Computed values

Q: What does PBEsol give for Zr$_{2}$NiSi$_{3}$ [No. 69]?
A: The density of states within about 0.4 eV of the Fermi level is 0.282 states/eV per atom.

Task: estimate the optB88-vdW result for La$_{2}$NiSn [No. 62].
Answer: density of states within about 0.4 eV of the Fermi level 0.821 states/eV per atom

Task: estimate the SOGGA11 result for Zr$_{2}$FeZn$_{3}$ [No. 194].
Answer: density of states within about 0.4 eV of the Fermi level 1.054 states/eV per atom and spin polarisation near the Fermi level -17.02 %

Task: estimate the r2SCAN result for AgPtB [No. 164] (remark: doubtful: the cells may differ in a second way, such as a distortion that only some of them made, so their differences needn't come from the stated change).
Answer: density of states within about 0.4 eV of the Fermi level 0.369 states/eV per atom

Task: estimate the r2SCAN result for Nb$_{3}$RhCo$_{4}$Ir$_{4}$ [No. 10] (remark: doubtful: the cells may be in different spin or electronic states, so their differences needn't come from the stated change).
Answer: density of states within about 0.4 eV of the Fermi level 0.642 states/eV per atom

Task: estimate the PBEsol result for Ta$_{2}$NbW$_{5}$ [No. 42].
Answer: density of states within about 0.4 eV of the Fermi level 0.518 states/eV per atom and energy relative to the I4/mmm order 6.447 meV/atom

Task: estimate the v2-sregTM result for SrPdIn$_{3}$Ga [No. 8].
Answer: density of states within about 0.4 eV of the Fermi level 0.388 states/eV per atom

Q: What does r2SCAN give for NbTa$_{2}$W$_{8}$ [No. 12]?
A: The density of states within about 0.4 eV of the Fermi level is 0.406 states/eV per atom, the shear modulus (Hill average) is 126.1 GPa, the Young's modulus (Hill average) is 329.5 GPa, the Poisson's ratio (Hill average) is 0.307, the longitudinal speed of sound in a polycrystal is 5.045 km/s and the transverse speed of sound in a polycrystal is 2.665 km/s.

Q: What does LDA give for Ti2NbVO8 [Pmmm]?
A: The density of states within about 0.4 eV of the Fermi level is 0.459 states/eV per atom, the spin polarisation near the Fermi level is 50.04 % and the largest spin moment on one atom is 1.130 μB.

Task: estimate the rVV10 result for Ta$_{4}$ReTe$_{10}$ [No. 8] ((001) biaxial strain, ε = +1%).
Answer: density of states within about 0.4 eV of the Fermi level 0.553 states/eV per atom, energy relative to the unstrained cell 1.338 meV/atom and mean in-plane stress, positive in tension 0.792 GPa

Task: estimate the MS-PBEl result for Mn$_{2}$PdAl$_{3}$ [No. 123] (without spin polarization).
Answer: density of states within about 0.4 eV of the Fermi level 1.037 states/eV per atom

Task: estimate the PBEsol result for V3C [Pnma].
Answer: density of states within about 0.4 eV of the Fermi level 0.803 states/eV per atom, shear modulus (Hill average) 89.71 GPa, Young's modulus (Hill average) 240.4 GPa, Poisson's ratio (Hill average) 0.340, longitudinal speed of sound in a polycrystal 7.597 km/s and transverse speed of sound in a polycrystal 3.740 km/s

Task: estimate the r2SCAN result for TiMnPtZn [No. 119].
Answer: density of states within about 0.4 eV of the Fermi level 0.551 states/eV per atom and largest spin moment on one atom 3.582 μB

Task: estimate the r2SCAN result for LuCu$_{4}$Al$_{8}$ [No. 139].
Answer: density of states within about 0.4 eV of the Fermi level 0.240 states/eV per atom

Task: estimate the LDA result for UWB$_{4}$ [No. 65] (remark: doubtful: the average over energy may be far from the value at the Fermi level itself, and can even change the other way).
Answer: density of states within about 0.4 eV of the Fermi level 0.825 states/eV per atom

Task: estimate the mBEEF result for TiCo$_{6}$Ge$_{6}$ [No. 191] (-3% [11$\bar{2}$0] uniaxial strain).
Answer: density of states within about 0.4 eV of the Fermi level 0.572 states/eV per atom

Task: estimate the LDA result for Hf$_{2}$TaWCr$_{8}$ [No. 115].
Answer: density of states within about 0.4 eV of the Fermi level 0.933 states/eV per atom

Q: What does PBEsol give for MnPd$_{6}$In [No. 63]?
A: The density of states within about 0.4 eV of the Fermi level is 0.796 states/eV per atom, the spin polarisation near the Fermi level is 6.87 %, the largest spin moment on one atom is 3.955 μB and the energy relative to the I4mm order is 7.779 meV/atom.

Task: estimate the LDA result for Hf$_{2}$ZrPd$_{4}$Ge$_{2}$Si$_{2}$ [No. 71].
Answer: density of states within about 0.4 eV of the Fermi level 0.338 states/eV per atom

Task: estimate the r2SCAN+rVV10 result for GeIn4STe6 [P-3m1].
Answer: density of states within about 0.4 eV of the Fermi level 0.253 states/eV per atom

Task: estimate the TASK result for HfNbSnS6 [P-31c].
Answer: density of states within about 0.4 eV of the Fermi level 0.224 states/eV per atom

Task: estimate the r2SCAN result for Co$_{9}$InSn$_{2}$ [No. 164].
Answer: density of states within about 0.4 eV of the Fermi level 0.849 states/eV per atom, spin polarisation near the Fermi level -61.60 % and largest spin moment on one atom 1.980 μB

Task: estimate the r2SCAN result for ordered LaFeSi$_{0.5}$Ge$_{1.5}$ [No. 1].
Answer: density of states within about 0.4 eV of the Fermi level 0.537 states/eV per atom and energy relative to the Pm order 33.08 meV/atom

Task: estimate the revTPSS result for VMo$_{2}$NbO$_{8}$ [No. 10] ((100) biaxial strain, ε = +1%).
Answer: density of states within about 0.4 eV of the Fermi level 0.599 states/eV per atom